[DFT (r2SCAN)] ordered Ge0.75Si1.25C (Pm), -1.6% (100) biaxial strain: longest distance from Si to its first shell of neighbours = 2.470 Å, strain normal to the (100) plane = 1.308 %
[DFT-PBEsol] InGaAlSb3 (P3m1): density = 5.206 g/cm³, mean distance to the nearest neighbour = 2.685 Å, lattice constant a = 4.412 Å, lattice constant c = 21.82 Å, mean distance from the Sb site to its 4 nearest neighbours = 2.712 Å
[DFT-PBEsol] Sn2GePb5 (P3m1), -1.5% uniaxial strain along [0001]: mean transverse strain = 0.401 %
[DFT (LDA)] ordered KTa0.5Nb0.5Se3 (P4/mmm): density = 5.444 g/cm³, mean distance to the nearest neighbour = 2.712 Å, lattice constant a = 5.012 Å, lattice constant c = 10.03 Å, mean distance from the Se site to its 2 nearest neighbours = 2.506 Å